[PET-OMat-S (machine-learned potential)] Zn2Ca2AsPH2 (space group Cm, No. 8): K_0 = 56 GPa
[PBEsol] HfZrCN (space group P3m1): K_0 = 256 GPa
[PET-MAD-S 1.6 (machine-learned potential)] MgSc3In (space group Cmcm): K_0 = 54 GPa
[PBEsol] PtCo2Ti (space group P4/mmm, No. 123): K_0 = 253 GPa
[PBEsol] Sc2SbTe (space group R-3m, No. 166): K_0 = 70 GPa
[PET-OMat-S (machine-learned potential)] Ir4RuW5 (space group P4/mmm, No. 123): K_0 = 319 GPa
[CHGNet 0.3.0+D3(BJ) (machine-learned potential)] MoZrO5 (space group C2/c, No. 15): K_0 = 43 GPa
[r²SCAN] Ni9Sc2Ba (space group R-3m, No. 166) (remark: doubtful): K_0 = 134 GPa
[HSE06] Zr3Sr2O8 (space group C2/m, No. 12): K_0 = 115 GPa
[PET-MAD-S 1.6 (machine-learned potential)] Pd3Rh3Sc5Y (space group Imm2, No. 44): K_0 = 115 GPa
[r²SCAN] GaCuSeTe (space group I2_12_12_1, No. 24): K_0 = 61 GPa
[rVV10] Hf3SnTe4 (space group I4mm): K_0 = 39 GPa